First-principles data

uncovered (110) face of molybdenum, surface Mo atom (bonded to 10 Mo, and to O and N of the adsorbate; level with the adsorbate-free surface's top heavy atom) beside intact adsorbed NO, coverage 0.89 × 10¹⁴ cm⁻²
functional: r²SCAN on r²SCAN+rVV10 geometries
ground-state QTAIM charge of Mo: 0.41 e
Q_Bader of Mo (final state, incl. core-hole charge): -0.03 e